Computed values

r²SCAN run on (001) tetragonal CaCuF4 surface in I4/mcm, terminated by a half layer of Cu, with 2 F beneath finished: surface energy per unit area = 0.67 J m-2
r²SCAN run on (130) tetragonal LaIr4B4 surface in P42/n, B-terminated, with B and Ir beneath finished: surface energy per unit area = 1.73 J m-2